First-principles data

We ran DFT-PBEsol on monoclinic Zn4Se2STe (No. 6) and found that its cell volume per atom is 22.8 Å³ per atom.